crystal	space group	case	method	remark	result
Sb_Si in NiSi2(111) (Si termination, depth 4.6 Å)	-	-	r2SCAN+rVV10 on rescaled rev-vdW-DF2 geometries	the same calculation in rev-vdW-DF2 missed its lab check on pure metals	substitution energy (Sb taken from gaseous SbH3 minus 3/2 H2, Si returned to solid Si) 0.74 eV
rhombohedral LiNbO3	R3c	Ta dopant on a Nb site (TaNb)	DFT-HSE06	spin-orbit coupling matters here, and is left out; less sure for a partly filled d or f shell; the carriers may be the host's own; a charge may not be stable; the host's gap is unsure	transition level above valence band (+4/0) 1.16 eV; transition level below conduction band (+4/0) 4.07 eV
polar orthorhombic (Pca21) Hf0.5Zr0.5O2 with N on 3.12% of the anion sites and compensating vacancies on 1.56% of the O sites	-	stress-free, one quasi-random Hf16Zr16O61N2 cell	DFT-PBEsol	not checked against measurements	lattice constant a 5.238 Å; lattice constant b 5.036 Å; lattice constant c 5.074 Å
H interstitial in amorphous In-Ga-Zn-O (In:Ga:Zn = 5:1:6)	-	charge -1, as a hydroxyl whose O is bonded to In at 2.23 Å, Zn at 2.29 Å, In at 2.34 Å, with the next O 1.93 Å from H	DFT-r2SCAN	a learned potential made the glass; this method's wavenumbers just missed their lab check	harmonic O-H stretch wavenumber 3446 cm-1; O-H bond length 0.981 Å; Bader charge of H 0.60 e
Ir(111) surface with a 1/4 ML (2×2) oxygen overlayer in fcc hollow sites	-	surface Ir atom (bonded to 9 Ir, and to Cl of the adsorbate; 1.2 Å below the adsorbate-free surface's top heavy atom; one of 2 alike) beside intact adsorbed BCl3, coverage 0.98 per nm²	r2SCAN ΔSCF on r2SCAN+rVV10 geometries	its lab check passed, but had no case like this; partly dissociated, with a bond stretched by over 18%; a bond of the surface opens	core-level Ir 4f7/2 binding energy (from the Fermi level, calibrated to one measured line) 60.50 eV; core-level Ir 4f7/2 binding-energy shift (relative to the substrate's own line) -0.31 eV; initial-state part of the Ir 4f7/2 shift (relative to the substrate's own line) -0.36 eV; final-state (screening) part of the Ir 4f7/2 shift (relative to the substrate's own line) 0.05 eV
individual Pt atom on the (110) surface of W	-	-	transition-state theory on r2SCAN+rVV10	this method missed its lab check on barriers	rate per path of hopping in the easiest direction (25 °C) 7.8 s⁻¹; rate per path of hopping in the easiest direction (100 °C) 1200 s⁻¹; rate per path of hopping in the easiest direction (250 °C) 400000 s⁻¹; rate per path of hopping in the easiest direction (400 °C) 9.7e+06 s⁻¹
Cl-doped Σ7 (21-30)[0001] symmetric tilt grain boundary of hcp Ru	-	one solute atom per 0.61 nm²	DFT-r2SCAN	this method missed its lab check	segregation energy from a substitutional site in bulk Ru (negative if bound) (most stable site) -2.16 eV
Zr2Be17	R-3m	r2SCAN structure	PBEsol + Boltzmann transport with a constant relaxation time	the same calculation in r2SCAN missed its lab check on Hall coefficients for a constant mean free path	ordinary weak-field Hall coefficient at 295 K (negative if electron-like) (field along a) 1.75 ×10⁻¹⁰ m³/C; ordinary weak-field Hall coefficient at 295 K (negative if electron-like) (field along c) 0.797 ×10⁻¹⁰ m³/C; ordinary weak-field Hall coefficient at 295 K (negative if electron-like) (averaged over directions) 1.43 ×10⁻¹⁰ m³/C
zinc-blende AlAs	F-43m	Sn on As's site, charge -1, no free-carrier scattering, 1e20 defects/cm³, 300 K, relaxation-time approximation	HSE06 (partly with r2SCAN force constants) + T-matrix and Boltzmann transport	the same calculation in r2SCAN missed its lab check on dopants that give free carriers; the defect's scattering is probably a little low	phonon frequency (below which 50% of the heat is carried) 1.7 THz; phonon mean free path (below which 50% of the heat is carried) 280 nm
reaction Ir(PF3)3* → Ir(PF3)2* + PF3* on Si-terminated IrSi(011) (axes b < a < c)	-	-	harmonic transition-state theory on r2SCAN+rVV10//rev-vdW-DF2	the same calculation in rev-vdW-DF2 missed its lab check on barriers; the saddle has no imaginary mode on a rigid slab	log10 of the forward rate constant in s⁻¹ (200 °C) 3.6; log10 of the forward rate constant in s⁻¹ (300 °C) 5.2; log10 of the forward rate constant in s⁻¹ (400 °C) 6.3; log10 of the backward rate constant in s⁻¹ (300 °C, per site at unit coverages) 0.5
surface step CH2OH(ads) → CHOH(ads) + H(ads) on CsCl-structured RuSi(110) with mixed Ru/Si termination	-	-	harmonic transition-state theory on rev-vdW-DF2	this method missed its lab check on barriers	log10 of the forward rate constant in s⁻¹ (200 °C) 7.5; log10 of the forward rate constant in s⁻¹ (300 °C) 8.5; log10 of the forward rate constant in s⁻¹ (400 °C) 9.2; log10 of the backward rate constant in s⁻¹ (300 °C, per site at unit coverages) 7.5
free-standing (001) slab of tetragonal (P42/nmc) HfO2 with 6 cation layers	-	indexed on a 3.6 × 3.6 × 5.2 Å cell, with 2 HF taken up on each face per 25 Å² cell	one-shot HSE06 on r2SCAN+rVV10 orbitals and geometries	this method missed its lab check; it may have no barrier to the lower form; sensitive to the arrangement of H; only metastable; the k-mesh can miss a band edge	ionisation energy (from the bulk band edge, mean of both faces) 8.62 eV
aqueous-phase reaction C6H6O2 = C6H5O2⁻ + H⁺	-	ligand, in any protonation state: catecholate	DLPNO-CCSD(T)/CBS//B3LYP-D4 plus ωB97M-V/SMD solvation with no outer waters and a literature proton hydration energy	the same calculation in ωB97M-V/SMD missed its lab check; the method's mean absolute error on like measurements is 3.2 log units	pKa at 25 °C 13.5
Ti-doped polar orthorhombic HfO2 (Pca2₁) with Ti on 6.25% of cation sites	-	(111) film at +3% biaxial strain, one quasi-random Hf30Ti2O64 cell, uniform polarization reversal with oxygen crossing the cation planes, through Pbcm	r2SCAN+rVV10	this method missed its lab check; real films switch at far lower fields	intrinsic coercive field from the path's steepest slope (forward) 16.7 MV/cm; intrinsic coercive field from the path's steepest slope (backward) 17.7 MV/cm
zincblende Si0.5Ge0.5	-	B–H complex (B_{Ge}–H_{i}), an ordered alloy, charge 0	DFT-r2SCAN	such values missed their lab check; one k-point can split like atoms by about 0.3 eV	initial-state Ge 2p binding-energy shift from the perfect crystal (mean over 3 atoms 3.7 Å from the defect's centre) 0.11 eV; initial-state Ge 2p binding-energy shift from the perfect crystal (mean over 4 atoms 3.8 Å from the defect's centre) 0.01 eV; initial-state Ge 2p binding-energy shift from the perfect crystal (mean over 3 atoms 4.2 Å from the defect's centre) -0.06 eV
tetragonal (P42/nmc) ZrO2 co-doped with Ga on 6.25% and Sc on 6.25% of the cation sites, with compensating vacancies on 3.12% of the O sites	-	stress-free, one quasi-random Zr28Ga2Sc2O62 cell	HSE06 on r2SCAN+rVV10 geometries	the same calculation in r2SCAN+rVV10 missed its lab check; the polar phase is strongly distorted	energy relative to the polar Pca21 phase -21.8 meV per formula unit
TiO2 in the rutile structure with Mg on 1 of the Ti sites and 1 O site left vacant in 8 formula units	-	lowest arrangement found, (110) film clamped to the lattice of MoO2, space group P1, the ideal rutile cell's axes a ≤ b, single domain at 0 K and fixed strain	r2SCAN+rVV10 with PBEsol's Born charges and ε∞	this method missed its lab check; for one orientation of the dopants; the cell is polar, so this may be a frozen ferroelectric's response; undoped rutile TiO2 comes out much too soft	lowest principal static permittivity 36.0; middle principal static permittivity 37.1; highest principal static permittivity 53.5
Sn on S's site in free-standing monolayer 2H-WS2	-	-	r2SCAN+rVV10	such values missed their lab check	transition level above valence band (+1/0) 0.17 eV; transition level below conduction band (+1/0) 1.80 eV; transition level relative to the vacuum level (+1/0) -5.78 eV; transition level above valence band (0/-1) 1.38 eV; transition level below conduction band (0/-1) 0.59 eV; transition level relative to the vacuum level (0/-1) -4.57 eV
amorphous 5:1:3 indium-gallium-zinc oxide	-	Zn atom (bonded to 3 O; 3.31 Å from the defect) at interstitial H (charge -1; as a hydroxyl; nearest metals Zn at 2.4 Å, Zn at 2.4 Å, In at 2.7 Å, In at 2.7 Å and Ga at 2.7 Å)	DFT-r2SCAN	not checked against measurements; a learned potential made the glass; it may ionize in a larger cell; metals trap two of the electrons, and in HSE06 such forms are almost never as stable as charge +1; without the cell's charged background, about 0.2 eV higher per unit of positive charge; with the core hole its sign may differ	initial-state Zn 1s binding-energy shift (relative to its element's mean in the defect-free film) 0.88 eV; initial-state Zn 1s binding-energy shift (relative to the same atom without the defect) -0.08 eV
the gas-phase dissociative electron attachment e⁻ + Hacnac → CH3NHC(CH3)CHCO + CH3⁻	-	parent molecule: 4-methylamino-3-penten-2-one	r2SCAN-D4//ωB97X-D3(BJ)	not checked against measurements	thermochemical threshold energy at 0 K 3.52 eV
low-density a-InGaZnO4 model with ρ = 5.24 g·cm⁻³	-	Ga atom (neighbours O at 1.83, 1.84 and 1.95 Å; H at 1.59 Å; nearest metal Ga at 3.04 Å; 1.59 Å from the defect) at an O vacancy holding two H (charge +2; as one H on metal and a hydroxyl; the missing O was bonded to 2 Ga and 1 Zn; nearest metals Ga at 1.8 Å, Zn at 2.0 Å, Ga at 2.7 Å, Zn at 3.1 Å and Zn at 3.6 Å)	HSE06 ΔSCF on r2SCAN geometries	not checked against measurements; a learned potential made the glass; without the cell's charged background, about 0.2 eV higher per unit of positive charge	core-level Ga 2p binding-energy shift (relative to its element's mean in the defect-free film) 0.34 eV
H at the asymmetric 104° grain boundary (2 -3 5)/(-1 0 -1) in MnP-type NiSi	-	lowest arrangement found, 3.16 solute atoms per nm²	RPBE	not checked against measurements; the solute changed the boundary's structure; may depend on the cell's size	segregation energy from its most stable site in bulk NiSi (negative if bound) (mean per solute atom) -0.63 eV
gas-phase ion-pair formation e⁻ + GeMe3(OAc) → GeMe2(OAc)⁺ + CH3⁻ + e⁻	-	-	PBE0-D3(BJ)//ωB97X-D3(BJ)	not checked against measurements	thermochemical threshold energy at 0 K 9.11 eV
alpha-quartz SiO2	P3221	Se on O's site, net spin 1 μB at charge -1 and 0 μB at charge -2, in a metastable form at charge -1	HSE06 + one-dimensional multiphonon theory	one charge is never the lowest (negative U); the repulsion is overstated; such values missed their lab check badly, and real capture can be far faster	direct multiphonon capture cross-section at 300 K (electron capture at charge -1) 3e-24 cm²; direct multiphonon capture cross-section at 450 K (electron capture at charge -1) 4.1e-23 cm²; direct multiphonon capture coefficient at 300 K (electron capture at charge -1) 5e-17 cm³/s; activation energy of the capture cross-section near 300 K (electron capture at charge -1) 0.16 eV